[EAM (force field)] monoclinic CoFe2Ni3Pd2 [C2/m], -0.8% isotropic strain within the (010) plane: cell volume per atom = 12.2 A^3/atom
[r2SCAN+D3(BJ)] AsCl3 [P212121], -3% uniaxial strain along [001]: cell volume per atom = 27.3 A^3/atom
[DFT-r2SCAN] rhombohedral Ag3Au3Sn2 [R-3m]: cell volume per atom = 19.2 A^3/atom
[DFT-PBEsol] monoclinic Ir2PdPtSi4 [Pm]: cell volume per atom = 14.4 A^3/atom